| Compound | Space group | Functional | Hole transport effective mass at 600 K and a carrier density of 10²¹ cm⁻³ [mₑ] | Thermopower at 600 K for hole doping of 10²¹ cm⁻³ within the constant scattering time approximation [μV/K] | n-type power factor anisotropy at 600 K (best-axis peak over worst-axis value at the same doping) | p-type power factor anisotropy at 600 K (best-axis peak over worst-axis value at the same doping) | n-type Fermi surface complexity factor Nv*K* (10²¹ cm⁻³, 600 K) | Hole complexity factor at 600 K and p = 10²¹ cm⁻³ |
|---|---|---|---|---|---|---|---|---|
| CsNaTiO3 | Cmcm, orthorhombic | Boltzmann transport at a constant relaxation time (r2SCAN's bands fitted to HSE06's, with spin-orbit coupling) | 2.36 | 177 | 90.7 | 59.7 | 0.8 | 2.1 |
| CsZnTiOF5 | Imma | Boltzmann transport at a constant relaxation time (r2SCAN's bands fitted to HSE06's, with spin-orbit coupling) | 3.04 | 244 | 448.5 | 21.9 | 4.8 | 3.5 |